Computed values

formula  symmetry  method  result
FeVB$_2$  Pmma, No. 51  DFT-r2SCAN  mass density 6.21 g/cm^3; formation energy with respect to competing phases 65 meV atom⁻¹; crystal binding energy relative to isolated atoms 5.99 eV per atom; D(E$_F$) 0.39 per eV per atom
antiperovskite SnCo$_3$C  -  DFT-PBEsol  mass density 9.38 g/cm^3; D(E$_F$) 0.79 per eV per atom